Q: What does r2SCAN meta-GGA give for Ba on Hf's site in HfZrO4 (space group P-1) (an ordered alloy) (remark: this charge state isn't settled)?
A: The Bader charge of the Ba atom in charge state +1 is 1.60 e.